Computed values

At the GGA-PBE level, tetragonal Pa₂Zn (I4/mcm) shows a ΔHf of 0.03 eV per atom.
At the HSE06, on the structure from r²SCAN, of the electrons alone, at long wavelengths level, orthorhombic Cs₂Zn(N₃)₄ (Pca2₁) shows a HSE06 birefringence of 0.198 and an index of refraction calculated with HSE06 of 1.612.